DFT results

1. spinel ZnGa2O4 (space group Fd-3m), +1.6% uniaxial strain along [001], other dimensions held: DFT-LDA m_e* 0.23 m_e
2. AlHf2NbO8 (space group I-4m2, no. 119): HSE06 hybrid DFT m_e* 1.17 m_e
3. C5H4N2O3S2 (space group P-1, no. 2): r2SCAN+D3(BJ) (remark: doubtful: the cell isn't fully relaxed) m_e* 2.31 m_e
4. LuInO3 (space group R3c, no. 161): optB88-vdW m_e* 0.32 m_e